Calculated properties

LAK on r2SCAN geometries run on amorphous InGaZnO4 of low density (5.24 g/cm³), H atom (neighbours Ga at 1.63 Å (which has 3 O), Zn at 1.76 Å (3 O); nearest O at 2.65 and 2.70 Å) at an O vacancy holding one H (charge -1; as H on metal; the missing O was bonded to 1 In, 1 Ga and 1 Zn; nearest metals Zn at 1.6 Å, Ga at 2.1 Å, In at 2.7 Å, In at 3.6 Å and In at 3.7 Å) (remark: such values missed their lab check, which had only other elements; a learned potential made the glass; metals trap two of the electrons, and in HSE06 such forms are almost never as stable as charge +1; includes a lasting rearrangement of the glass) finished: ²H QCC (C_Q) = 0.098 MHz, asymmetry parameter of the nuclear quadrupole interaction = 0.03